First-principles data

We ran HSE on BaSr2CaSe4 in P2/m (-1% uniaxial strain along [100]) and found that its calculated smallest direct gap is 2.919 eV, its energy relative to the unstrained cell is 0.597 meV/atom and its uniaxial stress, positive in tension is -0.611 GPa.
We ran AM05 on ThCr2Si2-type SrRh2As2 (uniaxial strain ∥ [001]: +1.2%) and found that its density of states within about 0.2 eV of the Fermi level is 0.585 states/eV per atom, its energy relative to the unstrained cell is 0.466 meV/atom and its uniaxial stress, positive in tension is 0.615 GPa.
When Cu2CdGeTe4 in I-42m is calculated with r²SCAN, the lattice constant a is 6.182 Å, the lattice constant c is 12.00 Å, the density is 5.958 g/cm³ and the mean distance to the nearest neighbour is 2.614 Å. Experimentally, Cu2CdGeTe4 (I-42m) has a = 6.127 Å (tetragonal, X-ray diffraction) and a density of 6.05 g/cm³ (tetragonal).
We ran GGA-PBEsol on ordered PtAl0.5Ga0.5 in P4/mmm and found that its volume is 14.5 Å³ per atom.
When MoAl in Fd-3m is calculated with vdW-DF3-opt1, the lowest optical phonon at the zone centre (negative if imaginary) is 186.4 cm⁻¹.
When SrSeO4 in I4_1/a (biaxially strained by -2.25% in the (001) plane, cell otherwise fixed) is calculated with HSE06+BSE, the binding energy of the lowest direct exciton is 1.688 eV and the refractive index at 589 nm with excitons is 1.823.
When YLi4Ag in F-43m is calculated with HSE, the energy of formation is 0.01 eV per atom.
We ran r²SCAN+D3(BJ) on PdNb2S4Se2 in C2/m (-0.5% uniaxial strain along [010]) and found that its calculated band gap is 0.00 eV.